According to evGW0@r2SCAN, Zn$_2$Ca$_2$AsPH$_2$ (Cm, no. 8) has a calculated VBM–CBM gap of 1.97 eV.

At the r2SCAN level, a (001) film of MnAl$_2$Ge (manganese aluminum germanide) (about 8 Å thick (on the ordered crystal's own axes), with In for the outermost Al) shows a net spin moment of 0.79 μB/atom.

According to r2SCAN, Li6TaNbO8 (P-1) has an electron effective mass m* of 1.08 m_0.

According to PBEsol, Mg$_{Co}$ in intermetallic Ta$_2$Co (I4/mcm, no. 140) (1 in 8) has a DOS within ~0.4 eV of E$_F$ of 0.960 states/eV per atom.

At the PBEsol level, GaAlSr$_2$Ba$_4$O$_2$ (I4/mmm, no. 139) shows a transverse wave speed c$_T$ in a polycrystalline solid of 2.139 km/s and a θ$_D$ from elastic constants of 229.2 K.

According to HSE06, Tl$_2$LiMnH$_6$ (thallium lithium manganese hydride) (P$\bar{3}$m1, no. 164) has a largest on-site spin moment of 1.770 μB.

According to rev-vdW-DF2, In$_4$Lu$_2$C$_3$At$_6$ (C2/m, no. 12) has an enthalpy of formation of -0.08 eV/atom.

According to r2SCAN, Vac$_{Cu}^{0}$ (next to 12 Cu, 1 La and 1 Ni) in intermetallic LaNiCu$_{11}$ (P$\bar{1}$, no. 2) (26-atom cell, from the pure elements) has a defect formation energy of 0.92 eV.